Simulation summary

Co3Sc2Si [No. 166] by r²SCAN → spectral width of the hyperbolic regime 0.00 eV, interband ε2 averaged over 800–2500 nm 45
Bi2CaSb [No. 123] by r2SCAN+rVV10 → spectral width of the hyperbolic regime 0.00 eV, interband ε2 averaged over 800–2500 nm 51
NiAs-type niobium(II) sulfide by r²SCAN → spectral width of the hyperbolic regime 0.00 eV, interband ε2 averaged over 800–2500 nm 34
SnAl3RuNi4La6 [No. 187] by r²SCAN → spectral width of the hyperbolic regime 0.00 eV, interband ε2 averaged over 800–2500 nm 39
Au4La3Ba [No. 6] by r²SCAN → spectral width of the hyperbolic regime 0.00 eV, interband ε2 averaged over 800–2500 nm 38
AlTa4C3 MAX phase by r²SCAN → spectral width of the hyperbolic regime 0.03 eV, interband ε2 averaged over 800–2500 nm 42
Al2Pt3Y [No. 194] by r²SCAN → spectral width of the hyperbolic regime 0.00 eV, interband ε2 averaged over 800–2500 nm 34
InNi5Y12 [No. 71] by r²SCAN → spectral width of the hyperbolic regime 0.00 eV, interband ε2 averaged over 800–2500 nm 37
PdPtBi2 [P-3m1] by r²SCAN → spectral width of the hyperbolic regime 0.00 eV, interband ε2 averaged over 800–2500 nm 40
Sc11Ni4Al9 [Cmmm] by r²SCAN → spectral width of the hyperbolic regime 0.00 eV, interband ε2 averaged over 800–2500 nm 34
Sn2AuIr [No. 164] by r²SCAN → spectral width of the hyperbolic regime 0.00 eV, interband ε2 averaged over 800–2500 nm 20
Hf2NiSi [P21/m] by r²SCAN → spectral width of the hyperbolic regime 0.00 eV, interband ε2 averaged over 800–2500 nm 38
AuSbAs2 [No. 160] by r²SCAN → spectral width of the hyperbolic regime 0.00 eV, interband ε2 averaged over 800–2500 nm 77
Zn6Ag9Sr2 [No. 191] by r²SCAN → spectral width of the hyperbolic regime 0.00 eV, interband ε2 averaged over 800–2500 nm 34
Pd2FrCl8 [No. 10] by r2SCAN+rVV10 → spectral width of the hyperbolic regime 1.26 eV, interband ε2 averaged over 800–2500 nm 1.7
Zn4Ni5W [No. 123] by r²SCAN → spectral width of the hyperbolic regime 0.00 eV, interband ε2 averaged over 800–2500 nm 44
V2NaCl6 [No. 12] by r2SCAN+U → spectral width of the hyperbolic regime 0.25 eV, interband ε2 averaged over 800–2500 nm 0.20
Zn11IrCa [No. 12] by r²SCAN → spectral width of the hyperbolic regime 0.00 eV, interband ε2 averaged over 800–2500 nm 56
Y2Au6Ga [P-3m1] by r²SCAN → spectral width of the hyperbolic regime 0.00 eV, interband ε2 averaged over 800–2500 nm 54
Ga9Mg2Y [No. 123] by r²SCAN → spectral width of the hyperbolic regime 0.00 eV, interband ε2 averaged over 800–2500 nm 81
GaY4SeS2 [No. 10] by r²SCAN → spectral width of the hyperbolic regime 0.00 eV, interband ε2 averaged over 800–2500 nm 17
Cu2SbTe [No. 187] by r²SCAN → spectral width of the hyperbolic regime 0.00 eV, interband ε2 averaged over 800–2500 nm 38
Ba3Pd3In8 [Immm] by r²SCAN → spectral width of the hyperbolic regime 0.00 eV, interband ε2 averaged over 800–2500 nm 33
Sc3Cu2Al4 [C2/m] by r²SCAN → spectral width of the hyperbolic regime 0.00 eV, interband ε2 averaged over 800–2500 nm 34
Pt2Ca3 [No. 148] by r²SCAN → spectral width of the hyperbolic regime 0.00 eV, interband ε2 averaged over 800–2500 nm 30
ZnAg2Sc3 [No. 164] by r²SCAN → spectral width of the hyperbolic regime 0.00 eV, interband ε2 averaged over 800–2500 nm 14
Ag7Pd5Ba [No. 44] by r²SCAN → spectral width of the hyperbolic regime 0.00 eV, interband ε2 averaged over 800–2500 nm 38
Pt5Mg2Li [No. 139] by r²SCAN → spectral width of the hyperbolic regime 0.00 eV, interband ε2 averaged over 800–2500 nm 31
Ni4CaGe2 [No. 136] by r²SCAN → spectral width of the hyperbolic regime 0.00 eV, interband ε2 averaged over 800–2500 nm 40
Au2Sb3 [No. 166] by r²SCAN → spectral width of the hyperbolic regime 0.00 eV, interband ε2 averaged over 800–2500 nm 50
NiAgTe2 [No. 166] by r²SCAN → spectral width of the hyperbolic regime 0.00 eV, interband ε2 averaged over 800–2500 nm 34
CaPdGa5 [P4/mmm] by r²SCAN → spectral width of the hyperbolic regime 0.00 eV, interband ε2 averaged over 800–2500 nm 48